Relaxed structures from a DFT study of randomly placed Si atoms on Lu sites in LuSi (Cmcm); 6.2 per 100 lattice sites, or 12% of the Lu sites

They can include metastable forms, forms that only their symmetry keeps from distorting, and reference structures, such as a clean host or a free molecule. Many lattices were held, and may come from another functional. Learned potentials proposed many of the starting structures, and made any amorphous part.

A periodic cell (84 Lu and 108 Si atoms), relaxed in PBEsol with the lattice free:
192
Lattice="-14.3639 5.116 0.0565 -4.0991 -10.3443 -11.3015 -4.0733 -10.0216 11.0008" pbc="T T T"
Si -6.172 -9.442 -10.374
Lu -14.431 -6.618 -10.324
Si -6.207 -11.015 -8.57
Lu -12.257 -8.758 -8.638
Lu -8.261 -8.794 -8.565
Lu -16.38 -8.813 -8.525
Lu -4.091 -8.814 -8.503
Si -16.411 -5.956 -8.413
Si -8.298 -5.943 -8.407
Lu -14.381 -3.781 -8.369
Si -12.38 -5.979 -8.349
Si -14.396 -7.017 -7.337
Lu -12.261 -11.658 -6.71
Lu -8.175 -11.712 -6.689
Si -14.201 -9.458 -6.683
Si -10.303 -9.504 -6.682
Si -6.156 -9.46 -6.69
Si -18.472 -9.412 -6.706
Lu -18.517 -6.563 -6.634
Lu -6.169 -6.597 -6.617
Si -16.444 -4.305 -6.56
Lu -10.318 -6.665 -6.451
Si -8.182 -4.358 -6.543
Si -12.307 -4.32 -6.531
Lu -16.416 -1.497 -6.527
Si -10.209 -11.091 -4.865
Lu -16.345 -8.708 -4.909
Lu -10.237 -13.931 -4.78
Lu -6.111 -13.877 -4.833
Si -18.44 -10.973 -4.834
Si -14.318 -11.021 -4.842
Si -6.137 -11.038 -4.808
Lu -8.159 -8.812 -4.837
Lu -4.114 -8.806 -4.774
Si -16.351 -5.887 -4.767
Si -4.124 -5.982 -4.703
Si -8.189 -5.94 -4.716
Lu -14.351 -3.749 -4.689
Lu -10.244 -3.706 -4.692
Lu -6.134 -3.72 -4.683
Si -14.34 -0.911 -4.683
Si -12.344 -5.807 -4.639
Si -12.366 -8.205 -4.202
Si -10.449 -9.375 -3.164
Si -8.153 -14.459 -2.97
Lu -16.374 -11.595 -2.996
Lu -12.278 -11.616 -2.989
Si -18.376 -9.373 -2.973
Si -14.27 -9.399 -3.037
Si -12.314 -14.491 -2.938
Si -16.376 -14.425 -2.937
Lu -20.449 -11.596 -2.937
Lu -8.195 -11.618 -2.932
Si -6.112 -9.473 -2.938
Lu -18.39 -6.546 -2.878
Si -8.201 -4.351 -2.869
Si -4.066 -4.392 -2.868
Lu -14.351 -6.565 -2.831
Lu -6.225 -6.642 -2.787
Lu -10.229 -6.537 -2.769
Si -16.41 -4.338 -2.849
Lu -16.404 -1.496 -2.798
Lu -8.225 -1.476 -2.771
Lu -4.083 -1.544 -2.763
Si -14.353 0.597 -2.816
Si -12.247 -4.358 -2.73
Lu -12.279 -1.531 -2.741
Si -8.353 -8.797 -2.085
Lu -8.235 -18.899 -1.278
Si -8.235 -16.013 -1.158
Lu -18.429 -13.768 -1.124
Lu -10.243 -13.821 -1.122
Lu -6.083 -13.828 -1.144
Si -14.334 -10.999 -1.13
Si -6.087 -11.027 -1.08
Si -18.408 -10.933 -1.088
Si -10.271 -10.931 -1.11
Lu -4.077 -8.776 -1.062
Lu -16.318 -8.736 -1.106
Lu -12.316 -8.726 -1.09
Si -12.351 -16.056 -1.033
Si -16.343 -16.019 -1.045
Lu -14.343 -13.852 -1.049
Si -16.358 -5.884 -0.957
Si -4.131 -5.949 -1.011
Lu -6.081 -3.676 -0.994
Lu -2.008 -3.665 -1.019
Si -6.091 -0.814 -0.966
Si -10.264 -0.651 -0.965
Lu -12.35 1.509 -1.047
Lu -8.196 1.481 -0.988
Si -12.351 -5.91 -0.867
Si -8.169 -5.707 -0.927
Lu -14.386 -3.722 -0.894
Si -14.37 -0.852 -0.885
Si -2.159 -0.834 -0.761
Si -10.224 -3.082 -0.343
Si -7.7 -7.9 -0.074
Si -14.352 -17.211 0.131
Si -14.385 -6.969 0.267
Si -4.084 -2.073 0.419
Lu -10.224 -16.65 0.742
Si -20.495 -14.419 0.686
Si -8.144 -14.41 0.71
Lu -20.495 -11.547 0.738
Lu -8.186 -11.521 0.699
Si -10.191 -9.316 0.736
Si -16.433 -14.404 0.764
Si -12.275 -14.399 0.779
Lu -16.375 -11.578 0.784
Lu -12.288 -11.588 0.773
Si -14.306 -9.456 0.75
Si -6.045 -9.438 0.804
Si -18.395 -9.305 0.769
Si -4.107 -4.467 0.822
Si -12.166 -4.214 0.822
Si -6.119 0.729 0.847
Lu -18.425 -6.437 0.895
Lu -10.167 -6.433 0.87
Si -16.47 -4.276 0.933
Si -8.197 -4.174 0.874
Lu -12.279 -1.373 0.928
Lu -8.229 -1.353 0.89
Si -14.353 0.84 0.906
Si -10.274 0.888 0.871
Lu -16.43 -1.464 0.98
Lu -14.326 3.721 1.015
Si -8.171 -15.984 2.565
Lu -14.355 -13.821 2.629
Lu -6.109 -13.776 2.573
Lu -10.204 -13.739 2.592
Si -6.168 -10.962 2.639
Si -18.428 -10.912 2.604
Si -10.219 -10.872 2.616
Lu -16.29 -8.634 2.608
Lu -12.286 -8.625 2.58
Lu -8.18 -8.645 2.632
Lu -2.104 -3.558 2.634
Si -14.317 -10.936 2.666
Si -16.215 -5.824 2.724
Lu -14.261 -3.633 2.685
Lu -6.095 -3.584 2.675
Lu -10.195 -3.529 2.74
Si -6.083 -0.705 2.745
Si -12.249 -5.753 2.756
Si -8.116 -5.757 2.754
Si -4.151 -5.803 2.779
Si -14.367 -0.737 2.786
Si -10.232 -0.656 2.759
Si -4.027 -8.311 3.397
Si -18.396 -9.318 4.446
Si -6.06 -9.329 4.441
Si -8.165 -14.396 4.452
Lu -16.376 -11.536 4.461
Lu -12.261 -11.494 4.505
Lu -8.152 -11.549 4.5
Si -14.261 -9.333 4.509
Si -10.254 -9.329 4.504
Lu -18.386 -6.403 4.506
Si -16.383 -4.221 4.568
Si -8.169 -4.215 4.614
Si -4.073 -4.219 4.619
Si -12.237 -4.136 4.568
Lu -12.276 -1.288 4.61
Lu -14.255 -6.471 4.714
Lu -10.233 -6.46 4.653
Lu -6.107 -6.472 4.662
Lu -16.441 -1.337 4.68
Lu -6.066 -13.778 6.276
Lu -16.429 -8.644 6.348
Si -14.338 -10.895 6.358
Si -10.193 -10.9 6.353
Si -6.038 -10.947 6.356
Lu -8.091 -8.658 6.362
Lu -4.093 -8.674 6.431
Lu -14.331 -3.494 6.425
Si -16.439 -5.769 6.509
Si -8.116 -5.785 6.546
Si -12.236 -5.577 6.496
Lu -10.2 -3.496 6.486
Si -4.151 -5.778 6.561
Si -12.26 -7.974 6.845
Si -18.442 -7.006 7.814
Si -6.129 -7.091 7.908
Si -10.298 -9.254 8.11
Si -14.256 -9.179 8.079
Si -6.123 -9.49 8.238
Lu -14.255 -6.32 8.314
Si -16.366 -4.078 8.294
Lu -10.273 -6.386 8.351
Lu -8.171 -8.549 9.987
Si -16.447 -5.64 10.099

A periodic cell (84 Lu and 108 Si atoms), relaxed in PBEsol with the lattice free:
192
Lattice="-0.0152 -0.1588 14.879 -14.4043 5.0645 -0.0394 -6.1857 -15.2277 0.1677" pbc="T T T"
Si -14.41 3.064 0.566
Lu -14.435 -6.587 0.929
Lu -6.073 -6.622 0.891
Lu -18.505 -6.543 0.936
Lu -16.555 -1.507 0.861
Lu -4.159 -1.415 0.914
Si -14.424 0.639 0.935
Si -6.063 0.731 0.868
Lu -12.249 -11.685 1.011
Lu -8.281 -11.671 1.005
Si -6.157 -9.464 1.009
Si -14.245 -9.411 1.037
Si -16.523 -4.353 1.012
Si -12.386 -4.311 0.997
Si -8.148 -4.337 0.97
Si -4.12 -4.296 0.969
Lu -12.336 -1.497 0.951
Lu -8.228 -1.448 1.006
Si -10.212 0.743 1.039
Si -8.34 -14.468 1.096
Si -10.281 -9.457 1.092
Si -18.571 -9.395 1.102
Si -10.284 -7.052 2.026
Si -7.798 1.706 2.503
Si -12.382 4.23 2.708
Si -14.421 -11.034 2.804
Lu -16.433 -8.901 2.82
Si -16.449 -5.997 2.832
Si -12.374 -5.954 2.837
Si -8.181 -5.93 2.83
Si -4.138 -5.912 2.825
Lu -10.256 -3.785 2.81
Lu -14.448 -3.734 2.826
Lu -6.153 -3.658 2.848
Lu -2.054 -3.667 2.801
Si -14.448 -0.911 2.792
Si -10.304 -0.901 2.822
Si -6.159 -0.831 2.793
Si -2.007 -0.803 2.766
Lu -12.394 1.387 2.752
Lu -4.125 1.38 2.838
Lu -6.219 -13.89 2.924
Si -10.27 -11.022 2.946
Si -6.196 -11.025 2.885
Lu -12.331 -8.824 2.945
Lu -8.203 -8.802 2.906
Lu -4.131 -8.79 2.897
Lu -10.243 3.514 4.536
Lu -12.362 -1.526 4.64
Lu -4.112 -1.483 4.648
Si -14.406 0.71 4.622
Si -10.233 0.67 4.629
Si -6.244 0.731 4.636
Lu -14.409 3.571 4.613
Lu -12.379 -11.674 4.745
Si -18.513 -9.454 4.733
Si -6.169 -9.417 4.75
Lu -18.524 -6.602 4.702
Lu -14.409 -6.616 4.719
Si -16.474 -4.378 4.705
Si -12.354 -4.378 4.695
Si -8.194 -4.34 4.745
Si -4.13 -4.311 4.734
Lu -16.468 -1.512 4.662
Lu -8.208 -1.476 4.656
Si -8.268 -14.504 4.841
Lu -8.232 -11.654 4.832
Si -14.414 -9.478 4.764
Si -10.263 -9.452 4.82
Lu -10.288 -6.582 4.775
Lu -6.173 -6.505 4.766
Si -6.166 -3.28 6.009
Si -12.317 4.184 6.43
Lu -1.999 -3.705 6.548
Si -14.385 -0.899 6.516
Si -10.285 -0.894 6.527
Si -2.068 -0.872 6.533
Si -6.153 -0.83 6.501
Lu -12.324 1.33 6.469
Si -14.395 -11.032 6.633
Si -6.151 -10.997 6.632
Lu -16.483 -8.817 6.6
Lu -8.199 -8.763 6.627
Lu -4.112 -8.778 6.595
Si -16.492 -5.968 6.578
Si -12.379 -5.973 6.584
Si -4.071 -5.962 6.563
Si -8.254 -5.944 6.6
Lu -14.419 -3.748 6.566
Lu -10.33 -3.73 6.564
Lu -8.194 1.353 6.6
Lu -4.179 1.388 6.566
Lu -6.162 -13.863 6.668
Si -10.334 -11.001 6.671
Lu -12.362 -8.871 6.653
Lu -8.171 -1.601 8.346
Lu -10.313 3.527 8.329
Lu -14.369 3.563 8.319
Lu -14.446 -6.624 8.431
Lu -10.325 -6.605 8.444
Lu -6.133 -6.341 8.449
Si -16.493 -4.366 8.437
Si -12.367 -4.374 8.436
Si -8.254 -4.41 8.433
Si -3.982 -4.403 8.394
Lu -4.163 -1.606 8.404
Lu -16.428 -1.518 8.388
Lu -12.337 -1.529 8.41
Si -14.363 0.703 8.368
Si -10.292 0.677 8.394
Si -8.233 -14.489 8.533
Lu -8.18 -11.64 8.483
Si -14.457 -9.462 8.468
Si -18.524 -9.447 8.489
Si -10.237 -9.418 8.481
Si -6.144 -9.365 8.492
Lu -18.538 -6.587 8.464
Si -6.159 0.558 8.458
Si -12.385 -12.215 9.104
Si -10.336 -11.074 10.236
Si -14.39 -0.9 10.242
Si -2.046 -0.885 10.213
Lu -4.115 1.31 10.222
Si -12.324 4.185 10.208
Si -14.392 -11.099 10.326
Lu -12.383 -8.916 10.277
Si -12.394 -5.993 10.263
Si -16.489 -5.948 10.286
Si -8.231 -5.94 10.256
Si -4.081 -5.928 10.305
Lu -14.446 -3.763 10.31
Lu -10.288 -3.714 10.299
Si -5.577 -3.737 10.254
Lu -2 -3.721 10.268
Si -10.229 -0.868 10.266
Lu -8.198 1.242 10.303
Lu -12.344 1.333 10.253
Lu -6.172 -13.864 10.423
Si -6.164 -10.972 10.375
Lu -16.467 -8.828 10.354
Lu -8.155 -8.741 10.367
Lu -4.148 -8.747 10.393
Si -6.232 -0.949 10.35
Lu -10.332 -6.617 12.035
Si -10.275 -9.508 12.112
Lu -14.411 -6.665 12.135
Si -12.364 -4.404 12.128
Si -8.179 -4.438 12.083
Si -4.028 -4.306 12.106
Lu -16.454 -1.555 12.1
Lu -12.353 -1.562 12.089
Si -14.375 0.643 12.117
Si -10.316 0.712 12.129
Lu -14.409 3.502 12.073
Lu -12.298 -11.775 12.171
Lu -8.275 -11.721 12.165
Si -18.531 -9.46 12.242
Si -14.374 -9.52 12.222
Lu -18.531 -6.583 12.2
Si -16.514 -4.391 12.178
Lu -4.041 -1.5 12.151
Si -6.101 0.646 12.199
Si -8.231 -14.575 12.279
Lu -16.491 -11.627 12.362
Si -6.128 -9.391 12.354
Si -8.326 -1.944 12.845
Si -16.471 -8.306 13.262
Si -10.209 -13.594 13.428
Si -4.144 -8.281 13.48
Si -8.061 -6.042 13.859
Si -4.228 -5.897 13.851
Lu -6.205 -3.797 13.926
Si -14.41 -1.011 13.94
Si -6.265 -1.004 13.893
Si -6.219 -11.157 14.046
Si -10.29 -11.05 14.014
Si -12.413 -6.006 13.974
Si -16.473 -5.949 14.002
Lu -10.267 -3.851 14.019
Lu -14.405 -3.823 14.017
Lu -2.031 -3.799 14.013
Si -10.305 -0.974 13.978
Lu -8.264 1.216 13.991
Lu -12.339 1.276 14.043
Si -12.458 4.119 13.982
Si -14.323 -11.152 14.08
Lu -12.241 -8.858 14.059
Lu -8.335 -8.87 14.108
Si -1.937 -0.998 14.067
Lu -6.191 -13.999 14.172
Si -10.233 -6.722 14.725
Si -16.44 -9.96 14.893

A periodic cell (84 Lu and 108 Si atoms), relaxed in PBEsol with the lattice free:
192
Lattice="0.0068 10.3312 -11.2696 -0.0159 -10.0433 -11.0094 -16.45 -0.018 -0.0065" pbc="T T T"
Si -10.274 0.912 -21.253
Si -6.187 0.91 -21.268
Si -14.425 1.036 -21.314
Si -2.084 1.112 -21.313
Si -14.435 -0.558 -19.486
Si -2.095 -0.542 -19.509
Lu -12.359 1.695 -19.505
Lu -8.252 1.673 -19.471
Lu -4.141 1.684 -19.466
Lu -0.023 1.693 -19.457
Si -10.179 -0.493 -19.37
Si -6.263 -0.5 -19.398
Lu -14.364 3.911 -17.752
Lu -10.277 3.921 -17.844
Lu -6.184 3.898 -17.777
Lu -2.084 3.916 -17.681
Lu -12.374 -1.158 -17.609
Lu -4.126 -1.209 -17.632
Lu -0.067 -1.205 -17.63
Si -14.414 1.032 -17.602
Si -2.107 1.062 -17.6
Si -10.276 1.071 -17.541
Si -6.227 1.054 -17.535
Si -8.173 -1.813 -16.99
Si -12.335 2.205 -16.68
Si -8.26 2.198 -16.456
Si -8.19 4.593 -15.967
Si -10.121 -0.665 -15.935
Si -12.293 4.632 -15.937
Si -16.403 -5.644 -15.751
Lu -2.086 -3.415 -15.772
Si -14.474 -0.62 -15.798
Si -6.232 -0.649 -15.838
Si -2.11 -0.546 -15.762
Lu -0.047 1.664 -15.756
Si -16.418 4.503 -15.837
Si -4.152 4.598 -15.82
Si -12.377 -5.586 -15.7
Si -4.158 -5.648 -15.721
Lu -14.388 -3.461 -15.726
Lu -6.205 -3.506 -15.678
Lu -10.275 -3.442 -15.72
Lu -4.161 1.758 -15.691
Si -8.212 -5.693 -15.621
Si -12.256 1.673 -14.435
Lu -10.283 3.721 -14.156
Lu -12.304 -1.202 -13.991
Si -10.091 0.881 -14.019
Lu -14.256 3.76 -14.045
Si -8.252 6.032 -14.043
Si -12.284 6.108 -13.99
Lu -2.051 -6.311 -13.927
Si -4.095 -4.07 -13.9
Si -0.037 -4.071 -13.925
Lu -8.21 -1.287 -13.927
Lu -4.144 -1.234 -13.945
Lu -0.05 -1.248 -13.927
Si -14.429 0.892 -13.898
Si -6.248 0.854 -13.928
Si -2.081 1.031 -13.896
Lu -2.032 3.945 -13.933
Si -16.444 6.081 -13.939
Si -4.07 6.137 -13.91
Lu -10.315 -6.272 -13.783
Si -8.277 -4.102 -13.791
Si -12.287 -4.035 -13.815
Si -6.129 3.28 -13.26
Si -14.474 -6.873 -13.2
Si -10.266 -3.01 -12.715
Si -2.036 7.197 -12.747
Si -8.171 4.302 -12.293
Si -16.351 4.405 -12.161
Si -4.213 4.429 -12.193
Si -12.244 4.48 -12.163
Si -12.512 -5.752 -12.128
Si -16.456 -5.74 -12.08
Si -4.035 -5.663 -12.063
Lu -14.474 -3.544 -12.086
Si -14.407 -0.69 -12.084
Si -10.311 -0.588 -12.117
Si -2.08 -0.608 -12.052
Lu -0.018 1.607 -12.059
Lu -6.282 6.627 -12.138
Lu -14.312 6.651 -12.123
Lu -10.207 6.676 -12.136
Si -14.368 9.493 -12.135
Si -8.288 -5.651 -11.998
Lu -6.122 -3.595 -11.996
Lu -2.047 -3.452 -12.038
Si -6.147 -0.702 -12.028
Lu -8.175 1.508 -12.038
Lu -4.143 1.573 -12.029
Lu -0.014 -8.589 -11.917
Lu -4.177 -8.54 -11.879
Lu -12.329 -8.527 -11.834
Lu -8.248 -8.52 -11.791
Si -6.174 -6.54 -11.651
Lu -2.08 3.87 -10.352
Si -8.25 8.069 -10.408
Lu -4.086 8.828 -10.367
Lu -0.059 8.831 -10.381
Lu -8.275 -1.386 -10.258
Lu -12.332 -1.345 -10.292
Si -14.332 0.882 -10.259
Lu -10.272 3.697 -10.33
Lu -6.193 3.709 -10.253
Lu -14.3 3.751 -10.306
Si -8.245 5.731 -10.302
Si -12.256 6.025 -10.271
Si -4.199 5.975 -10.278
Si 0.003 5.982 -10.323
Lu -12.298 8.875 -10.267
Lu -14.492 -6.416 -10.178
Lu -2.002 -6.374 -10.178
Si -12.434 -4.186 -10.249
Si -0.017 -4.153 -10.167
Si -8.3 -4.131 -10.228
Lu -4.082 -1.319 -10.164
Lu -0.009 -1.285 -10.212
Si -6.173 0.846 -10.16
Si -10.32 0.868 -10.218
Si -2.058 0.978 -10.187
Si -4.031 -4.149 -10.149
Si -10.332 -7.019 -9.675
Si -6.176 -7.01 -9.384
Si -12.306 -5.785 -8.468
Si -8.264 -5.781 -8.488
Si -16.414 4.39 -8.465
Lu -14.383 6.628 -8.469
Lu -2.071 6.631 -8.464
Si -4.122 -5.794 -8.354
Lu -10.345 -3.59 -8.449
Lu -6.166 -3.614 -8.396
Si -14.382 -0.689 -8.371
Si -10.301 -0.718 -8.364
Lu -16.419 1.548 -8.38
Lu -12.32 1.526 -8.356
Lu -8.255 1.46 -8.353
Si -8.266 4.268 -8.407
Si -12.282 4.396 -8.438
Si -4.143 4.396 -8.425
Lu -10.154 6.701 -8.422
Lu -6.324 6.706 -8.435
Si -0.02 -5.759 -8.278
Lu -14.431 -3.523 -8.339
Lu -2.019 -3.511 -8.276
Si -6.192 -0.752 -8.34
Si -2.039 -0.653 -8.325
Lu -4.126 1.539 -8.332
Si -8.25 -4.214 -6.56
Lu -6.19 3.739 -6.56
Lu -14.35 3.768 -6.594
Lu -2.045 3.771 -6.563
Si -12.289 6.014 -6.596
Si -4.149 5.991 -6.598
Si -0.003 5.99 -6.603
Si -12.352 -4.195 -6.528
Si -4.104 -4.208 -6.454
Lu -8.247 -1.371 -6.483
Lu -16.433 -1.327 -6.466
Lu -12.334 -1.339 -6.472
Lu -4.117 -1.346 -6.476
Si -14.37 0.909 -6.479
Si -10.297 0.892 -6.457
Si -6.197 0.875 -6.474
Si -2.036 0.926 -6.463
Lu -10.302 3.738 -6.497
Si -8.248 5.827 -6.518
Si -16.443 -4.2 -6.411
Lu -14.39 -3.592 -4.554
Lu -10.283 -3.575 -4.643
Lu -6.167 -3.635 -4.575
Lu -2.047 -3.549 -4.552
Si -6.197 -0.758 -4.611
Si -14.364 -0.737 -4.632
Si -10.284 -0.714 -4.6
Si -2.059 -0.67 -4.63
Lu -8.222 1.513 -4.592
Lu -4.154 1.533 -4.631
Lu -16.38 1.556 -4.578
Lu -12.378 1.579 -4.561
Lu -0.008 -1.374 -2.759
Si -6.195 0.824 -2.751
Si -2.078 0.91 -2.786
Lu -12.293 -1.363 -2.719
Lu -8.247 -1.418 -2.732
Lu -4.136 -1.372 -2.747
Si -14.361 0.736 -2.707
Si -10.281 0.895 -2.716
Si -10.213 -0.757 -0.883
Si -6.239 -0.794 -0.897
Si -2.089 -0.668 -0.941
